Q: What does r²SCAN+rVV10 give for UH2Br (No. 166)?
A: The U spin moment magnitude (with SOC) is 2.01 Bohr magnetons.

Task: estimate the r²SCAN+U result for tusionite (MnSn(BO3)2).
Answer: Mn spin moment magnitude (with SOC) 4.33 Bohr magnetons

Q: What does DFT-r2SCAN give for ZnFeIrO6 (No. 163)?
A: The Fe spin moment magnitude (with SOC) is 2.07 Bohr magnetons, the Ir spin moment magnitude (with SOC) is 0.71 Bohr magnetons and the O spin moment magnitude (with SOC) is 0.20 Bohr magnetons.

Q: What does r²SCAN+U+rVV10 give for SnV2Br6 (No. 12)?
A: The V spin moment magnitude (with SOC) is 2.59 Bohr magnetons.

Q: What does DFT-r2SCAN give for Ba3Mn2WO9 (No. 164)?
A: The Mn spin moment magnitude (with SOC) is 3.41 Bohr magnetons and the net spin moment with SOC is 8.00 μB per formula unit.

Task: estimate the r²SCAN+U result for FePdTeO6 (P42nm).
Answer: Fe spin moment magnitude (with SOC) 3.95 Bohr magnetons, Pd spin moment magnitude (with SOC) 0.51 Bohr magnetons and net spin moment with SOC 4.00 μB per formula unit

Task: estimate the DFT-r2SCAN result for CoIn2SnO6 (R3).
Answer: Co spin moment magnitude (with SOC) 2.56 Bohr magnetons

Task: estimate the DFT-r2SCAN result for Sr2CrReO6 (Fm-3m).
Answer: Cr spin moment magnitude (with SOC) 2.19 Bohr magnetons, Re spin moment magnitude (with SOC) 0.80 Bohr magnetons and net spin moment with SOC 1.05 μB per formula unit

Q: What does r²SCAN+U+rVV10 give for MnOs2F12 (No. 2)?
A: The Mn spin moment magnitude (with SOC) is 4.21 Bohr magnetons and the Os spin moment magnitude (with SOC) is 1.27 Bohr magnetons.